r²SCAN+rVV10 predicts that the (40-1) facet of Mn2Se6Ta [C2/m] (terminated by Se (out of MnSe), with Mn (out of MnSe) and Se beneath) has a WF of 5.29 eV.

r2SCAN gives neutral V_Ag in Ag3BiSe4 [C2/m] (site 2a at 0 0 0, Ag-rich) a formation energy of the unrelaxed defect of 0.66 eV and a change in total magnetization of 0.0 Bohr magnetons.

r2SCAN gives neutral V_Ti in C2TaTi [R-3m] (Ti-rich) a defect formation energy of 6.26 eV.

r2SCAN gives the (0001) facet of LaNi9Y2 [R-3m] (terminated by a half-occupied layer of Ni, with Y beneath) an outward relaxation of surface Ni atoms relative to the slab center of -0.22 Å.

r2SCAN predicts that the (100) surface of SrSmCuS3 [Pnma] (ending in S over Sm and S) has an outward relaxation of surface S atoms relative to the slab center of -0.27 Å.

HSE06 predicts that V_Cd in ordered CdTe0.25Se0.5S0.25 [I-42m] has an ε(0/+2) − Ev of 0.50 eV, an Ec − ε(0/+2) of 1.05 eV, an ε(-2/0) − Ev of 0.88 eV and an Ec − ε(-2/0) of 0.68 eV.

r²SCAN with HSE06 band edges gives C_O in pyrite-type MgO2 (in equilibrium with the phases into which the crystal would decompose) a formation energy at the VBM for charge state +2 of 4.81 eV, a formation energy at the VBM for charge state +1 of 5.47 eV, a formation energy at the VBM for charge state -1 of 7.95 eV and a formation energy at the VBM for charge state -2 of 10.30 eV.

r²SCAN+rVV10 with HSE06 band edges gives N on Se's site in Mg4SnSe6 [Cc] (site 4a at 0.34 0.22 0.54, in the growth that favours it most) a midgap formation energy of 2.42 eV.

HSE06 gives V_Si in wadsleyite (Mg2O4Si) (remark: further charges may be stable) an ε(+1/+2) − Ev of 1.17 eV, an Ec − ε(+1/+2) of 5.46 eV, an ε(0/+1) − Ev of 1.51 eV, an Ec − ε(0/+1) of 5.12 eV, an ε(-3/0) − Ev of 3.11 eV and an Ec − ε(-3/0) of 3.52 eV.

r2SCAN predicts that the (10-10) surface of TiMo2AlC2 [P63/mmc] (ending in 0.5 Al (out of TiAl) over Mo (out of MoC), C (out of MoC), TiAl0.5 (out of TiAl) and MoC) has a surface energy σ of 2.01 J m⁻².

HSE06 predicts that the C_Ga–Si_Ga pair in wurtzite GaN (remark: shallow levels aren't counted) has a highest thermodynamically stable charge state of 2 e and a most negative stable charge state of 1 e.

r2SCAN predicts that CHf6N2 [P-31m] has a volume of 15.8 Å³ per atom.